DFT results

formula  space group  theory  G-modulus [GPa]  Young modulus [GPa]  Poisson's ratio  crystal density [g/cm³]  B [GPa]  A^U
intermetallic Ba<sub>3</sub>Mg<sub>2</sub>  P4/mmm  r²SCAN  9.1  22.2  0.22  3.24  13.2  0.73